orthorhombic Co4Cr2O9(111) slab (#60) | r²SCAN | specific surface energy: 1.85 J/m²
hexagonal ZrNb3O6(11-22) slab (#182) | r²SCAN | WF: 3.51 eV